Relaxed structures from a DFT study of C on Ge's site at the Lomer edge dislocation in Ge (Fd-3m)

They can include metastable forms and reference structures, such as a clean host or a free molecule. Learned potentials proposed many of the starting structures, and made any amorphous part.

The defect in the dipole's cell (CGe559), relaxed in r2SCAN:
560
Lattice="19.962 -20.1924 -2.0262 19.9653 20.1924 1.9898 0 0 16.0607" pbc="T T T"
Ge 19.968 -18.033 -0.018
Ge 22.101 -16.596 -0.021
Ge 18.067 -16.548 -0.018
Ge 20.479 -12.275 -0.019
Ge 24.493 -12.272 -0.024
Ge 16.57 -12.225 -0.014
Ge 12.655 -12.09 -0.012
Ge 10.646 -10.763 -0.01
Ge 14.655 -10.765 -0.014
Ge 18.545 -10.804 -0.016
Ge 22.49 -10.823 -0.022
Ge 26.563 -10.847 -0.026
Ge 8.648 -6.772 -0.008
Ge 12.641 -6.77 -0.012
Ge 16.517 -6.608 -0.014
Ge 20.389 -6.496 -0.019
Ge 24.426 -6.45 -0.023
Ge 28.559 -6.303 -0.027
Ge 32.66 -6.302 -0.029
Ge 10.643 -5.473 -0.01
Ge 6.784 -5.264 -0.008
Ge 14.505 -5.264 -0.012
Ge 18.353 -5.057 -0.017
Ge 22.331 -5.036 -0.02
Ge 26.4 -4.954 -0.024
Ge 34.815 -4.948 -0.032
Ge 30.61 -4.767 -0.029
Ge 9.398 -1.308 -0.009
Ge 11.892 -1.309 -0.01
Ge 5.632 -0.82 -0.003
Ge 15.657 -0.819 -0.015
Ge 1.601 -0.745 0
Ge 19.696 -0.744 -0.017
Ge 23.748 -0.69 -0.019
Ge 37.497 -0.694 -0.036
Ge 27.882 -0.539 -0.014
Ge 33.373 -0.457 0.037
Ge 31.933 1.519 0.267
Ge 19.675 -19.447 1.992
Ge 22.315 -15.161 1.984
Ge 18.33 -15.14 1.987
Ge 20.373 -13.705 1.985
Ge 24.411 -13.741 1.982
Ge 16.457 -13.638 1.957
Ge 10.645 -9.427 1.997
Ge 14.659 -9.425 1.993
Ge 18.549 -9.407 1.99
Ge 22.494 -9.37 1.985
Ge 26.567 -9.342 1.982
Ge 30.607 -9.332 1.979
Ge 8.632 -8.103 1.999
Ge 12.655 -8.101 1.996
Ge 16.583 -7.98 1.993
Ge 20.48 -7.926 1.989
Ge 24.497 -7.919 1.984
Ge 28.581 -7.823 1.98
Ge 10.645 -4.172 1.998
Ge 6.871 -3.903 2
Ge 14.421 -3.902 1.996
Ge 18.174 -3.639 1.99
Ge 22.157 -3.6 1.987
Ge 26.276 -3.49 1.983
Ge 34.957 -3.493 1.976
Ge 30.622 -3.234 1.979
Ge 8.873 -2.597 1.998
Ge 12.418 -2.598 1.998
Ge 5.192 -2.22 2.003
Ge 16.099 -2.218 1.992
Ge 20.052 -2.154 1.99
Ge 24.076 -2.112 1.987
Ge 37.151 -2.11 1.972
Ge 28.258 -1.973 1.983
Ge 32.995 -1.965 1.976
Ge 8.26 1.973 2.001
Ge 13.017 1.973 1.995
Ge 4.071 2.115 2.005
Ge 17.194 2.114 1.991
Ge 21.225 2.157 1.988
Ge 25.194 2.221 1.986
Ge 35.926 2.225 1.974
Ge 28.847 2.636 1.981
C 32.285 2.66 1.979
Ge 10.638 3.243 1.998
Ge 6.281 3.496 2.001
Ge 14.989 3.497 1.995
Ge 19.112 3.602 1.99
Ge 23.107 3.639 1.987
Ge 34.028 3.699 1.978
Ge 26.848 3.935 1.982
Ge 30.794 4.008 1.979
Ge 8.617 7.829 1.999
Ge 12.671 7.83 1.996
Ge 16.755 7.924 1.993
Ge 20.768 7.923 1.988
Ge 24.67 7.982 1.984
Ge 28.605 8.097 1.982
Ge 10.643 9.338 1.998
Ge 14.684 9.348 1.995
Ge 18.755 9.374 1.991
Ge 22.697 9.402 1.985
Ge 26.599 9.42 1.983
Ge 24.741 13.58 1.984
Ge 16.828 13.747 1.991
Ge 20.862 13.701 1.989
Ge 22.903 15.131 1.987
Ge 18.921 15.161 1.99
Ge 31.933 1.519 3.692
Ge 33.372 -0.457 3.916
Ge 29.426 1.337 3.942
Ge 34.396 5.189 3.925
Ge 30.657 5.419 3.947
Ge 20.042 -18.037 3.998
Ge 18.163 -16.554 3.997
Ge 22.146 -16.592 3.994
Ge 16.552 -12.25 3.974
Ge 20.476 -12.277 3.993
Ge 24.492 -12.273 3.99
Ge 12.655 -12.085 4.006
Ge 10.643 -10.765 4.003
Ge 14.658 -10.766 3.999
Ge 18.53 -10.82 3.985
Ge 22.488 -10.824 3.991
Ge 26.563 -10.848 3.989
Ge 8.648 -6.773 4.007
Ge 12.642 -6.772 4.004
Ge 16.517 -6.609 4
Ge 20.39 -6.495 3.994
Ge 24.426 -6.451 3.991
Ge 28.559 -6.303 3.988
Ge 32.66 -6.302 3.986
Ge 10.644 -5.474 4.005
Ge 6.784 -5.265 4.007
Ge 14.506 -5.265 4.003
Ge 18.353 -5.057 3.997
Ge 22.332 -5.036 3.994
Ge 26.4 -4.954 3.99
Ge 34.815 -4.948 3.984
Ge 30.61 -4.767 3.987
Ge 9.398 -1.309 4.006
Ge 11.892 -1.31 4.006
Ge 5.632 -0.821 4.011
Ge 15.657 -0.82 4
Ge 1.601 -0.746 4.012
Ge 19.696 -0.745 3.998
Ge 23.748 -0.691 3.993
Ge 37.496 -0.693 3.98
Ge 27.882 -0.539 3.98
Ge 7.861 0.556 4.01
Ge 13.426 0.557 4.002
Ge 3.754 0.693 4.013
Ge 17.535 0.696 3.998
Ge 21.583 0.748 3.995
Ge 25.633 0.822 3.994
Ge 35.622 0.819 3.981
Ge 10.642 4.778 4.006
Ge 6.426 4.959 4.008
Ge 14.857 4.96 4.002
Ge 18.925 5.037 3.997
Ge 22.908 5.058 3.993
Ge 26.747 5.273 3.996
Ge 8.587 6.309 4.006
Ge 12.696 6.31 4.004
Ge 16.83 6.456 4.001
Ge 20.866 6.494 3.996
Ge 24.737 6.615 3.994
Ge 28.648 6.726 3.957
Ge 32.606 6.778 3.99
Ge 18.755 10.828 3.999
Ge 22.698 10.795 3.994
Ge 26.599 10.76 3.991
Ge 14.685 10.853 4.003
Ge 24.674 12.208 3.992
Ge 16.752 12.28 4.001
Ge 20.767 12.274 3.996
Ge 12.67 12.37 4.004
Ge 23.086 16.549 3.995
Ge 19.103 16.593 3.999
Ge 21.208 18.036 3.995
Ge 32.395 2.608 5.896
Ge 19.683 -19.444 6.005
Ge 22.33 -15.157 6.002
Ge 18.351 -15.134 6.004
Ge 20.389 -13.7 6.003
Ge 24.421 -13.738 5.999
Ge 16.513 -13.585 6.008
Ge 10.643 -9.43 6.011
Ge 14.661 -9.426 6.007
Ge 18.545 -9.415 5.996
Ge 22.494 -9.371 5.999
Ge 26.567 -9.342 5.996
Ge 30.607 -9.331 5.994
Ge 8.632 -8.104 6.014
Ge 12.656 -8.106 6.009
Ge 16.584 -7.981 6.007
Ge 20.476 -7.931 5.998
Ge 24.496 -7.919 5.998
Ge 28.581 -7.823 5.995
Ge 10.644 -4.173 6.013
Ge 6.87 -3.903 6.014
Ge 14.42 -3.904 6.011
Ge 18.172 -3.64 6.005
Ge 22.153 -3.602 6.002
Ge 26.272 -3.486 5.993
Ge 34.921 -3.447 5.964
Ge 30.608 -3.219 5.988
Ge 8.872 -2.597 6.013
Ge 12.417 -2.6 6.013
Ge 5.191 -2.219 6.018
Ge 16.098 -2.219 6.008
Ge 20.049 -2.155 6.005
Ge 24.07 -2.112 6.002
Ge 37.143 -2.104 5.985
Ge 28.246 -1.96 5.992
Ge 32.947 -1.889 5.951
Ge 8.272 1.973 6.016
Ge 13.018 1.973 6.01
Ge 4.101 2.113 6.02
Ge 17.191 2.114 6.006
Ge 21.215 2.156 6.002
Ge 25.17 2.218 5.999
Ge 36.052 2.228 5.986
Ge 28.868 2.597 5.973
Ge 10.643 3.241 6.013
Ge 6.299 3.497 6.016
Ge 14.989 3.497 6.01
Ge 19.107 3.603 6.005
Ge 23.093 3.641 6.002
Ge 26.855 3.894 5.989
Ge 34.38 3.92 5.99
Ge 30.627 4.183 5.993
Ge 8.617 7.829 6.014
Ge 12.671 7.83 6.012
Ge 16.756 7.923 6.008
Ge 20.77 7.922 6.003
Ge 24.672 7.981 6.002
Ge 28.623 8.067 5.973
Ge 10.643 9.338 6.013
Ge 14.684 9.348 6.01
Ge 18.757 9.374 6.007
Ge 22.699 9.401 6.002
Ge 26.615 9.401 5.986
Ge 24.741 13.58 5.999
Ge 16.828 13.747 6.011
Ge 20.862 13.701 6.006
Ge 22.902 15.132 6.003
Ge 18.921 15.16 6.006
Ge 20.046 -18.036 8.012
Ge 22.15 -16.591 8.009
Ge 18.169 -16.549 8.012
Ge 20.485 -12.273 8.012
Ge 24.497 -12.27 8.007
Ge 16.584 -12.213 8.016
Ge 12.659 -12.083 8.019
Ge 10.644 -10.763 8.021
Ge 14.663 -10.763 8.017
Ge 18.554 -10.795 8.015
Ge 22.495 -10.821 8.008
Ge 26.567 -10.845 8.005
Ge 8.646 -6.775 8.022
Ge 12.641 -6.776 8.019
Ge 16.517 -6.611 8.016
Ge 20.384 -6.505 8.01
Ge 24.425 -6.45 8.005
Ge 28.557 -6.299 8.001
Ge 32.657 -6.296 7.998
Ge 10.643 -5.477 8.02
Ge 6.783 -5.265 8.022
Ge 14.505 -5.268 8.018
Ge 18.353 -5.059 8.013
Ge 22.327 -5.042 8.009
Ge 26.398 -4.95 8.003
Ge 34.8 -4.922 7.982
Ge 30.608 -4.762 7.997
Ge 9.399 -1.31 8.021
Ge 11.891 -1.31 8.02
Ge 5.635 -0.822 8.026
Ge 15.654 -0.82 8.015
Ge 1.605 -0.746 8.028
Ge 19.688 -0.746 8.013
Ge 23.729 -0.694 8.009
Ge 37.491 -0.687 7.993
Ge 27.837 -0.55 8.002
Ge 33.388 -0.541 7.996
Ge 7.864 0.556 8.024
Ge 13.425 0.557 8.017
Ge 3.76 0.695 8.028
Ge 17.53 0.696 8.013
Ge 21.572 0.748 8.01
Ge 25.607 0.821 8.008
Ge 35.617 0.831 7.994
Ge 29.374 1.315 7.992
Ge 31.862 1.324 7.951
Ge 10.645 4.778 8.021
Ge 6.433 4.96 8.024
Ge 14.858 4.96 8.018
Ge 18.924 5.037 8.013
Ge 22.905 5.059 8.01
Ge 26.76 5.256 8
Ge 34.47 5.267 8.004
Ge 30.621 5.473 8.006
Ge 8.592 6.31 8.022
Ge 12.697 6.311 8.02
Ge 16.83 6.456 8.016
Ge 20.864 6.496 8.013
Ge 24.747 6.603 8.005
Ge 28.621 6.766 8.002
Ge 32.611 6.779 8.003
Ge 26.606 10.749 7.997
Ge 18.756 10.827 8.016
Ge 22.699 10.794 8.01
Ge 14.685 10.854 8.018
Ge 24.68 12.2 8.002
Ge 16.753 12.279 8.017
Ge 20.769 12.274 8.013
Ge 12.67 12.372 8.019
Ge 23.084 16.55 8.011
Ge 19.097 16.597 8.013
Ge 21.205 18.038 8.01
Ge 19.683 -19.445 10.019
Ge 22.33 -15.158 10.018
Ge 18.351 -15.134 10.022
Ge 20.389 -13.7 10.019
Ge 24.421 -13.738 10.014
Ge 16.513 -13.585 10.025
Ge 10.643 -9.429 10.03
Ge 14.661 -9.426 10.026
Ge 18.545 -9.415 10.033
Ge 22.495 -9.369 10.017
Ge 26.568 -9.339 10.013
Ge 30.608 -9.327 10.01
Ge 8.632 -8.104 10.031
Ge 12.655 -8.105 10.028
Ge 16.584 -7.98 10.025
Ge 20.476 -7.93 10.026
Ge 24.497 -7.916 10.015
Ge 28.581 -7.818 10.012
Ge 10.644 -4.174 10.027
Ge 6.87 -3.904 10.03
Ge 14.42 -3.904 10.025
Ge 18.171 -3.641 10.02
Ge 22.151 -3.603 10.016
Ge 26.268 -3.489 10.013
Ge 34.942 -3.479 10.007
Ge 30.606 -3.231 10.01
Ge 8.872 -2.598 10.028
Ge 12.417 -2.6 10.027
Ge 5.192 -2.219 10.033
Ge 16.097 -2.219 10.022
Ge 20.047 -2.155 10.02
Ge 24.067 -2.113 10.016
Ge 37.145 -2.103 10.002
Ge 28.239 -1.963 10.013
Ge 32.969 -1.957 10.006
Ge 8.274 1.972 10.032
Ge 13.017 1.973 10.025
Ge 4.104 2.113 10.036
Ge 17.188 2.114 10.021
Ge 21.211 2.156 10.018
Ge 25.162 2.218 10.016
Ge 36.063 2.223 10.004
Ge 28.847 2.595 10.011
Ge 32.383 2.596 10.01
Ge 10.644 3.241 10.028
Ge 6.301 3.497 10.032
Ge 14.988 3.497 10.025
Ge 19.104 3.603 10.021
Ge 23.088 3.641 10.018
Ge 26.843 3.899 10.012
Ge 34.381 3.904 10.008
Ge 30.616 4.171 10.01
Ge 8.619 7.83 10.03
Ge 12.672 7.831 10.028
Ge 16.755 7.925 10.024
Ge 20.768 7.925 10.021
Ge 24.676 7.974 10.015
Ge 28.604 8.097 10.012
Ge 10.645 9.34 10.029
Ge 14.685 9.35 10.027
Ge 18.754 9.377 10.025
Ge 22.702 9.396 10.016
Ge 26.6 9.42 10.014
Ge 24.745 13.571 10.013
Ge 20.859 13.703 10.019
Ge 16.816 13.764 10.015
Ge 22.905 15.126 10.016
Ge 18.918 15.165 10.02
Ge 20.042 -18.037 12.027
Ge 18.163 -16.554 12.027
Ge 22.146 -16.592 12.025
Ge 20.476 -12.276 12.03
Ge 24.492 -12.272 12.023
Ge 12.655 -12.084 12.031
Ge 10.643 -10.765 12.038
Ge 14.658 -10.766 12.034
Ge 18.531 -10.82 12.044
Ge 22.488 -10.823 12.025
Ge 26.563 -10.846 12.021
Ge 8.647 -6.772 12.038
Ge 12.641 -6.771 12.034
Ge 16.517 -6.608 12.033
Ge 20.39 -6.495 12.028
Ge 24.426 -6.448 12.024
Ge 28.558 -6.298 12.021
Ge 32.657 -6.295 12.019
Ge 10.643 -5.474 12.036
Ge 6.783 -5.264 12.038
Ge 14.505 -5.264 12.034
Ge 18.353 -5.057 12.029
Ge 22.331 -5.035 12.027
Ge 26.4 -4.949 12.023
Ge 34.8 -4.921 12.03
Ge 30.609 -4.761 12.022
Ge 9.398 -1.31 12.036
Ge 11.891 -1.31 12.035
Ge 5.635 -0.822 12.042
Ge 15.654 -0.821 12.03
Ge 1.605 -0.748 12.043
Ge 19.688 -0.746 12.028
Ge 23.729 -0.695 12.025
Ge 37.491 -0.687 12.011
Ge 27.837 -0.55 12.025
Ge 33.388 -0.541 12.017
Ge 7.864 0.556 12.039
Ge 13.425 0.557 12.032
Ge 3.759 0.695 12.043
Ge 17.53 0.696 12.028
Ge 21.572 0.748 12.025
Ge 25.607 0.821 12.024
Ge 35.617 0.831 12.014
Ge 29.374 1.315 12.029
Ge 10.645 4.778 12.036
Ge 6.433 4.959 12.04
Ge 14.858 4.96 12.033
Ge 18.924 5.037 12.029
Ge 22.906 5.058 12.025
Ge 26.76 5.256 12.025
Ge 34.47 5.266 12.013
Ge 30.621 5.473 12.014
Ge 8.592 6.31 12.037
Ge 12.697 6.311 12.035
Ge 16.83 6.456 12.032
Ge 20.865 6.494 12.028
Ge 24.747 6.603 12.024
Ge 28.621 6.766 12.022
Ge 32.611 6.778 12.014
Ge 26.605 10.75 12.031
Ge 18.748 10.839 12.03
Ge 22.698 10.795 12.022
Ge 14.683 10.859 12.033
Ge 24.678 12.202 12.027
Ge 16.742 12.299 12.031
Ge 20.767 12.276 12.026
Ge 12.67 12.378 12.035
Ge 23.085 16.548 12.024
Ge 19.098 16.598 12.028
Ge 21.208 18.036 12.024
Ge 16.552 -12.25 12.059
Ge 31.862 1.324 12.068
Ge 19.675 -19.446 14.034
Ge 22.315 -15.161 14.035
Ge 18.33 -15.141 14.039
Ge 20.373 -13.705 14.036
Ge 24.411 -13.741 14.031
Ge 10.645 -9.427 14.044
Ge 14.658 -9.425 14.041
Ge 18.549 -9.407 14.039
Ge 22.494 -9.369 14.031
Ge 26.567 -9.341 14.028
Ge 30.607 -9.331 14.025
Ge 8.632 -8.103 14.046
Ge 12.655 -8.101 14.042
Ge 16.583 -7.98 14.04
Ge 20.48 -7.925 14.035
Ge 24.497 -7.918 14.03
Ge 28.581 -7.822 14.026
Ge 10.644 -4.172 14.043
Ge 6.87 -3.902 14.046
Ge 14.42 -3.902 14.041
Ge 18.172 -3.639 14.036
Ge 22.155 -3.599 14.034
Ge 26.273 -3.485 14.033
Ge 34.921 -3.446 14.049
Ge 30.608 -3.219 14.031
Ge 8.872 -2.596 14.044
Ge 12.417 -2.599 14.043
Ge 5.19 -2.218 14.049
Ge 16.098 -2.217 14.038
Ge 20.049 -2.154 14.036
Ge 24.072 -2.11 14.034
Ge 37.143 -2.104 14.02
Ge 28.247 -1.96 14.035
Ge 8.272 1.972 14.047
Ge 13.018 1.972 14.04
Ge 17.19 2.114 14.036
Ge 21.215 2.156 14.034
Ge 25.17 2.217 14.033
Ge 36.053 2.227 14.023
Ge 28.868 2.596 14.049
Ge 10.643 3.241 14.044
Ge 6.299 3.496 14.047
Ge 14.989 3.497 14.04
Ge 19.107 3.602 14.036
Ge 23.094 3.641 14.034
Ge 26.855 3.894 14.035
Ge 34.381 3.919 14.027
Ge 30.627 4.183 14.026
Ge 8.617 7.83 14.045
Ge 12.671 7.831 14.042
Ge 16.755 7.925 14.038
Ge 20.769 7.925 14.033
Ge 24.672 7.981 14.027
Ge 10.643 9.34 14.043
Ge 14.684 9.35 14.04
Ge 18.755 9.377 14.035
Ge 22.699 9.402 14.029
Ge 26.615 9.401 14.041
Ge 24.739 13.582 14.03
Ge 20.859 13.703 14.034
Ge 16.816 13.764 14.048
Ge 22.9 15.133 14.033
Ge 18.918 15.164 14.036
Ge 16.457 -13.639 14.076
Ge 32.947 -1.888 14.062
Ge 4.101 2.113 14.051
Ge 32.394 2.608 14.124
Ge 28.623 8.067 14.051
Ge 13.426 0.557 16.047
Ge 17.535 0.696 16.044
Ge 21.584 0.748 16.041
Ge 25.634 0.822 16.039
Ge 35.623 0.819 16.027
Ge 14.857 4.96 16.047
Ge 18.925 5.037 16.043
Ge 22.907 5.058 16.041
Ge 26.747 5.272 16.029
Ge 12.696 6.311 16.05
Ge 16.83 6.456 16.046
Ge 20.865 6.495 16.042
Ge 24.737 6.615 16.034
Ge 32.606 6.778 16.026
Ge 18.755 10.828 16.044
Ge 22.697 10.795 16.038
Ge 26.599 10.759 16.036
Ge 14.684 10.854 16.048
Ge 24.674 12.208 16.036
Ge 16.752 12.28 16.045
Ge 20.767 12.275 16.041
Ge 12.67 12.372 16.05
Ge 19.097 16.597 16.044
Ge 23.082 16.552 16.042
Ge 21.204 18.039 16.042
Ge 7.861 0.556 16.054
Ge 3.754 0.694 16.058
Ge 29.425 1.338 16.08
Ge 10.642 4.778 16.051
Ge 6.426 4.959 16.055
Ge 34.396 5.189 16.09
Ge 30.656 5.419 16.072
Ge 8.587 6.309 16.053
Ge 28.648 6.726 16.067
